DFT results

When AgCuBr₂ in P3m1 (+0.5% biaxial strain parallel to (0001)) is calculated with GFN1-xTB (tight binding), the strain energy is 0.205 meV per atom and the mean biaxial stress (tension positive) is 0.231 GPa. We ran PBE+D3(BJ) on 2H beta-gallium selenide (biaxially strained by +1.6% in the (0001) plane, cell otherwise fixed) and found that its strain energy is 3.665 meV per atom and its mean biaxial stress (tension positive) is 1.689 GPa. When Zn₂GeSiN₄ in Pc (+3% biaxial strain parallel to (010)) is calculated with PET-MAD-S 1.6 (machine-learned potential), the strain energy is 23.04 meV per atom and the mean biaxial stress (tension positive) is 11.06 GPa. When WMoSe4 in P-6m2 (+2% biaxial strain in the (0001) plane, other dimensions held) is calculated with PET-MAD-S 1.6+D3(BJ) (machine-learned potential), the strain energy is 10.34 meV per atom and the mean biaxial stress (tension positive) is 3.853 GPa. We ran DFT (PBE) on cadmium metastannate (CdSnO₃) in R32 (+3% biaxial strain parallel to (11-20)) (remark: doubtful) and found that its strain energy is 12.29 meV per atom. When Ba₂SrTi₃O₉ in Amm2 (-1.2% biaxial strain parallel to (001)) is calculated with rigid-ion Morse (force field) (remark: doubtful), the strain energy is 4.051 meV per atom and the mean biaxial stress (tension positive) is -4.376 GPa. When TaW₂Mo₂C₅ in P3m1 (+3% [1-100]/[0001] shear strain) is calculated with MACE-MPA-0 (machine-learned potential), the strain energy is 3.721 meV per atom and the shear stress is 3.782 GPa. When LaRe3Si2 in P6/mmm (+3% biaxial strain in the (0001) plane, other dimensions held) is calculated with DFT (PBEsol) (remark: doubtful), the strain energy is 40.83 meV per atom.